Calculated properties

RPBE//rev-vdW-DF2 run on the reaction CH3OH* → CH2OH* + H* on Ru(0001) precovered with 3.1 Me-amd per nm², 1.59 nm² cell, Me-amd: N,N'-dimethylacetamidinate (remark: not checked against measurements) finished: ΔE_rxn (species adsorbed separately) = 0.93 eV
rev-vdW-DF2 run on reaction Ta(CH3NCH2)(N(CH3)2)4* → Ta(N(CH3)2)4* + CH3NCH2* on N-terminated ε-TaN(10-11) (remark: this method puts whole depositions too far uphill) finished: ΔE_rxn (species adsorbed separately) = -2.31 eV
rev-vdW-DF2 run on CH₂CH(O)CCH* dissociation to CHCCH(CH)O* + H* at the (100) surface of rhodium (remark: not checked against measurements) finished: ΔE_rxn (species adsorbed separately) = -0.02 eV
HSE06-D3(BJ)//r²SCAN+rVV10 with a CCSD(T) cluster correction run on Si(100)-2×1 surface with one OH and one H per dimer and all OH groups aligned on one side of the row, reaction O-H* + O-Sn(NMe2)3* → (O)2Sn(NMe2)2* + HNMe2 (later ligand exchange; following O-H* + Sn(NMe2)4 → O-Sn(NMe2)3* + HNMe2; the grafted Sn is bonded to one O of the surface), 1.18 nm² supercell (remark: not checked against measurements; may be largely strain) finished: energy of reaction including desorption of the gaseous product = 0.27 eV, ΔE_rxn to the adsorbed products, prior to product desorption = -0.27 eV, E_des of the gas-phase product = 0.53 eV
r²SCAN on r²SCAN+rVV10 geometries run on bond-switch-generated a-SiO₂ of normal density, reaction Si-O + H2 → Si-H + H-O of one molecule with one Si-O bond, for one representative 1.6 Å Si–O bond, attacked Si coordinated by 4 O, leaving O by 2 Si, Si–O–Si angle 147° (remark: the same calculation in r2SCAN+rVV10 missed its lab check on reaction energies; the glass is a bond-switching model) finished: reaction energy ΔE referenced to the isolated molecule and the bare glass, negative if favorable = 1.61 eV
rev-vdW-DF2//r²SCAN+rVV10 run on RuAl(110) with 1.0 Br per nm² on the terrace, etch step *AlBr2 + *Br → AlBr3(g) (the Al is an adatom, and takes Br from the terrace), 1.00 nm² surface cell (remark: not checked against measurements; its electronic state is in doubt; r2SCAN+rVV10's magnetism here may be an artefact; the initial surface has a lower form) finished: reaction energy with the separated products as the final state = 2.86 eV, energy change to the adsorbed product in its lowest-energy binding mode found = 0.05 eV
r²SCAN+rVV10 run on amorphous phase of Al₃O₃N, reaction Al-N + H2 → Al-H + H-N of one molecule with one Al-N bond, local environment of one typical 1.97 Å bond: 3 O and 2 N around the attacked Al, 4 Al around the leaving N, whose remaining bonds make 88°, 98° and 124° with that bond (remark: this method missed its lab check on reaction energies; a learned potential made the glass; other bonds change too; the search is unsure in glasses with a metal) finished: reaction energy ΔE referenced to the isolated molecule and the bare glass, negative if favorable = 2.10 eV
ωB97M-V//r²SCAN+rVV10 run on fluorinated β-Ga2O3(010), with 11.6 F per nm², ligand transfer F* + SiF3Cl → Cl* + SiF4, which hands Cl to a top Ga atom (originally bonded to 3 F and 2 O), 1.37 nm² cell (remark: not checked against measurements; the ligand ends on another atom; the surface is metastable, as it has a lower form) finished: ΔE (separated reactants → separated products) = -0.92 eV
r²SCAN on r²SCAN+rVV10 geometries run on amorphous SiO₂ containing one OH for every six silicon atoms (simulated as Si₃₆O₇₅H₆), reaction Si-O + HBr → Si-Br + H-O of one molecule with one Si-O bond, attack on Si bonded to 4 O, cleaving one 1.61 Å bond to O that bridges 2 Si at 141°, site chosen for low product energy (remark: the same calculation in r2SCAN+rVV10 missed its lab check on reaction energies; the glass is a bond-switching model) finished: reaction energy ΔE referenced to the isolated molecule and the bare glass, negative if favorable = 0.20 eV
rev-vdW-DF2 run on CH₃C(CH)(O)O* + O* -> CH₃C(C)(O)O* + OH* on Ir (100) (remark: not checked against measurements) finished: ΔE_rxn (species adsorbed separately) = 0.07 eV
RPBE//rev-vdW-DF2 run on reaction HfH(Cp)* → HfH* + (Cp)* on Hf/N-terminated HfN(100) (remark: this method puts whole depositions too far uphill) finished: ΔE_rxn (species adsorbed separately) = 1.51 eV
r²SCAN+rVV10//rev-vdW-DF2 run on AlH(CH₃)₂* → Al(CH₃)₂* + H* on Al/Cu-terminated θ-CuAl₂(101) (remark: this method puts whole depositions too far uphill) finished: ΔE_rxn (species adsorbed separately) = -0.16 eV